Simulation summary

According to r2SCAN+rVV10 with HSE06 band edges, tetragonal ZrO$_2$(001)/tetragonal Cu$_2$CdSnS$_4$(001) has a valence band discontinuity ΔE$_v$ (positive if higher in the film) of -3.73 eV and a conduction band discontinuity ΔE$_c$ (positive if higher in the film) of 0.897 eV.